Simulation summary

rVV10 predicts that HfVTe4 in P-3m1 (1 + 1 superlattice) has an elastic modulus C13 of 19.35 GPa, an elastic modulus C33 of 43.17 GPa, an elastic modulus C44 of 15.04 GPa, a largest atomic spin magnetic moment of 1.505 μB and a Poisson's ratio (Voigt–Reuss–Hill average) of 0.307.
rSCAN gives the hafnium nickel gold silicide HfNiAuSi2 in I-4m2 (remark: doubtful: it includes the strain energy of another functional's geometry) an E_f of -0.41 eV atom⁻¹.
HSE06 gives the titanium tin nitride Ti3SnN in Cmcm a mean density of states in a window of roughly ±0.4 eV centred on E_F of 0.420 states/eV per atom.
PBEsol gives intermetallic Nb2Fe in I4/mmm an a-axis lattice constant of 3.103 Å, a lattice parameter c of 9.469 Å, a D_calc of 8.803 g/cm^3, a mean NN distance of 2.647 Å and a Nb–neighbour distance averaged over the 14 closest atoms of 2.893 Å.
TPSS predicts that the cesium barium antimonide CsBaSb in P63/mmc has an E_f of -0.82 eV atom⁻¹.
AM05 gives the yttrium hafnium nitride YHf2N3 in P-3m1 a mean density of states in a window of roughly ±0.4 eV centred on E_F of 0.248 states/eV per atom.
HSE06+D3(BJ) gives the tantalum platinum selenide TaPtSe4 in P-3m1 (SL with (m, n) = (1, 1)) (remark: doubtful: it includes the strain energy of another functional's geometry) an E_f of -0.62 eV atom⁻¹.
r2SCAN predicts that CsRbAgCuTe2 in P-6m2 (SL with (m, n) = (2, 2)) has a CBM effective mass of 0.12 m0.
r2SCAN+rVV10 predicts that ZrTiSe2H2Br2 in R3m (SL with (m, n) = (1, 1)) has a hole effective mass (harmonic mean over directions) of 0.910 m0.
RPA@r2SCAN predicts that BaLaNO in R3m has an E_f of -2.03 eV atom⁻¹.
r2SCAN predicts that the cobalt palladium silicide CoPdSi2 in P21/m (SL with (m, n) = (1, 1)) has a D_calc of 7.022 g/cm^3, a mean NN distance of 2.307 Å, an a-axis lattice constant of 5.317 Å, a cell length b of 3.333 Å, a lattice parameter c of 5.912 Å and a cell angle beta (conventional cell) of 90.82 degrees.
r2SCAN gives intermetallic MoPt2Co in Cmcm (remark: doubtful: it includes the strain energy of another functional's geometry) an E_f of -0.17 eV atom⁻¹.
r2SCAN gives ZnSbP in R3m a mean density of states in a window of roughly ±0.4 eV centred on E_F of 0.291 states/eV per atom.
HSE06+D3(BJ) predicts that laitakarite (Bi4Se2S) has a mean density of states in a window of roughly ±0.4 eV centred on E_F of 0.104 states/eV per atom.
HSE06 predicts that Mg2Sn2SbPAs2 in P1 (SL with (m, n) = (1, 1)) has an average volume per atom of 28.4 Å³ per atom.
PBEsol gives Ru2Pt3 in R-3m an average volume per atom of 14.4 Å³ per atom.
PBEsol gives BaEuZn4Si3Ge in Amm2 (SL with (m, n) = (1, 1)) a D_calc of 6.192 g/cm^3, a mean NN distance of 2.626 Å, an a-axis lattice constant of 6.133 Å, a cell length b of 6.126 Å, a lattice parameter c of 10.10 Å and a Eu–neighbour distance averaged over the 16 closest atoms of 3.300 Å.
evGW@r2SCAN predicts that WMoP2Br2 in P3m1 has a theoretical electronic band gap of 0.40 eV.
SG4 gives intermetallic Nb6TlIn in P-4m2 (SL with (m, n) = (2, 2)) a mean density of states in a window of roughly ±0.4 eV centred on E_F of 1.278 states/eV per atom.
SCAN+rVV10 gives intermetallic Ag4PtAu in P-3m1 (SL with (m, n) = (2, 2)) (remark: doubtful: it includes the strain energy of another functional's geometry) an E_f of -0.03 eV atom⁻¹.
PBEsol predicts that intermetallic Rh2Ag in P-3m1 has an elastic modulus C33 of 342.3 GPa, an elastic modulus C44 of 64.08 GPa, a Poisson's ratio (Voigt–Reuss–Hill average) of 0.313, a longitudinal sound velocity v_l (polycrystalline) of 5.284 km/s, a S-wave velocity of the polycrystalline material of 2.757 km/s and a Debye temperature from elastic wave velocities of 376.8 K.
MACE-MPA-0 (machine-learned potential) gives Cr2Ru3Rh3Zn4 in Pmmm (2 + 2 superlattice) an average volume per atom of 13.6 Å³ per atom.
HSE06 gives Mg3Cd3Se2Te4 in Cm a D_calc of 4.676 g/cm^3, a mean NN distance of 2.711 Å, an a-axis lattice constant of 19.41 Å, a cell length b of 4.509 Å, a lattice parameter c of 9.000 Å and a cell angle beta (conventional cell) of 103.4 degrees.
PBEsol predicts that A15 Mo3Al in Pm-3n has an average volume per atom of 14.9 Å³ per atom.
PBEsol gives La2CuAuIn2Ga4 in Pmm2 (SL with (m, n) = (2, 2)) a theoretical electronic band gap of 0.00 eV.
r2SCAN gives intermetallic BaSrNi2Sn2 in Cm (SL with (m, n) = (1, 1)) a mean density of states in a window of roughly ±0.4 eV centred on E_F of 0.542 states/eV per atom.
LAK predicts that SnSiC in I-4m2 (remark: doubtful: it includes the strain energy of another functional's geometry) has an E_f of 0.75 eV atom⁻¹.
MACE-MPA-0 (machine-learned potential) predicts that intermetallic Pt4Ag2InGa in P4/mmm (SL with (m, n) = (1, 1)) has an arithmetic mean of the Voigt and Reuss shear moduli of 42.22 GPa, an E_VRH of 115.4 GPa, an elastic modulus C11 of 193.5 GPa, an elastic modulus C12 of 106.4 GPa, an elastic modulus C13 of 129.1 GPa and an elastic modulus C33 of 176.6 GPa.
optB86b-vdW predicts that intermetallic HfNb2 in Cmcm has a mean density of states in a window of roughly ±0.4 eV centred on E_F of 1.344 states/eV per atom.
r2SCAN-L predicts that Cu2C2N2SeS in P3m1 (1 + 1 superlattice) has a theoretical electronic band gap of 1.98 eV.
HSE06 predicts that Zr6MnInBi in P-6 has a mean density of states in a window of roughly ±0.4 eV centred on E_F of 0.755 states/eV per atom.
rev-vdW-DF2 predicts that AlGaSe2Te in R3m has an average volume per atom of 25.3 Å³ per atom.